DFT-r2SCAN run on Mn6V5Ge (Cmmm) finished: 3d-projected electron count per V site in the occupied bands = 3.9, EF-referenced center of mass of the occupied V 3d partial DOS = -1.93 eV, 3d-projected electron count per Mn site in the occupied bands = 5.8, EF-referenced center of mass of the occupied Mn 3d partial DOS = -2.55 eV, 4s-projected electron count per Ge site in the occupied bands = 1.5, EF-referenced center of mass of the occupied Ge 4s partial DOS = -9.73 eV
r²SCAN+rVV10 run on CuNaCsAs (P2_1/m) finished: 4p-projected electron count per As site in the occupied bands = 4.6, mean energy of the filled arsenic 4p states measured from the valence band edge = -1.83 eV
DFT-r2SCAN run on AlGaPtRh (P4mm) finished: 4d-projected electron count per Rh site in the occupied bands = 8.5, EF-referenced center of mass of the occupied Rh 4d partial DOS = -3.26 eV, 5d-projected electron count per Pt site in the occupied bands = 9.0, EF-referenced center of mass of the occupied Pt 5d partial DOS = -4.37 eV, 4s-projected electron count per Ga site in the occupied bands = 1.0, EF-referenced center of mass of the occupied Ga 4s partial DOS = -8.48 eV
DFT-r2SCAN run on TaV4Ga3 (Immm) finished: 4p-projected electron count per Ga site in the occupied bands = 2.4, EF-referenced center of mass of the occupied Ga 4p partial DOS = -3.47 eV
DFT-r2SCAN run on Sr2PtZn3Sn4 (P-4m2) finished: 5d-projected electron count per Pt site in the occupied bands = 9.2, EF-referenced center of mass of the occupied Pt 5d partial DOS = -3.14 eV, 3d-projected electron count per Zn site in the occupied bands = 10, EF-referenced center of mass of the occupied Zn 3d partial DOS = -7.75 eV, 5s-projected electron count per Sn site in the occupied bands = 1.7, EF-referenced center of mass of the occupied Sn 5s partial DOS = -7.51 eV
DFT-r2SCAN run on W3V4Nb (Pmmm) finished: 4d-projected electron count per Nb site in the occupied bands = 4.4, EF-referenced center of mass of the occupied Nb 4d partial DOS = -1.89 eV, 3d-projected electron count per V site in the occupied bands = 3.9, EF-referenced center of mass of the occupied V 3d partial DOS = -1.51 eV, 5d-projected electron count per W site in the occupied bands = 5.1, EF-referenced center of mass of the occupied W 5d partial DOS = -2.15 eV
r²SCAN+rVV10 run on C20H15OPS2 (P-1) finished: 2p-projected electron count per O site in the occupied bands = 5.0, mean energy of the filled oxygen 2p states measured from the valence band edge = -3.13 eV, 3p-projected electron count per S site in the occupied bands = 3.7, mean energy of the filled sulfur 3p states measured from the valence band edge = -3.85 eV
DFT-r2SCAN run on Ti8C3N4 (C2/m) finished: 3d-projected electron count per Ti site in the occupied bands = 2.6, EF-referenced center of mass of the occupied Ti 3d partial DOS = -3.47 eV, 2p-projected electron count per C site in the occupied bands = 3.4, EF-referenced center of mass of the occupied C 2p partial DOS = -3.74 eV, 2p-projected electron count per N site in the occupied bands = 4.2, EF-referenced center of mass of the occupied N 2p partial DOS = -5.34 eV